Simulation summary

- Al8AgCuNi2Pt4 in Imm2, +1% biaxial strain in the (001) plane: PBE electronic density of states near the Fermi level (within about 0.4 eV) 0.292 states/eV per atom, avg. in-plane stress (+ = tension) 1.088 GPa
- Ru9Nb2Ta in P4/mmm, -2.4% uniaxial strain along [110]: PBE electronic density of states near the Fermi level (within about 0.4 eV) 1.110 states/eV per atom, elastic strain energy 10.40 meV/atom, σ (uniaxial, tension positive) -9.558 GPa
- Sn6Cu5Co in R-3, -3% biaxial strain in the (0001) plane: RPBE electronic density of states near the Fermi level (within about 0.4 eV) 0.410 states/eV per atom
- Sn3Cu7Ag2 in P3m1: PBE+D3(BJ) electronic density of states near the Fermi level (within about 0.4 eV) 0.233 states/eV per atom
- InGa3Sb2P6 in P-4m2, on the lattice of InGa3Al2P6: PBE electronic density of states near the Fermi level (within about 0.4 eV) 0.425 states/eV per atom
- ordered Na0.5Li0.5Ti2O4 in F-43m: LAK electronic density of states near the Fermi level (within about 0.4 eV) 0.337 states/eV per atom
- TaAlSe4 in P-6m2: optB88-vdW (remark: doubtful) electronic density of states near the Fermi level (within about 0.4 eV) 0.752 states/eV per atom
- V2Ti3MoN6 in Pmm2, on the lattice of ZrTi3V2N6: PBEsol electronic density of states near the Fermi level (within about 0.4 eV) 0.631 states/eV per atom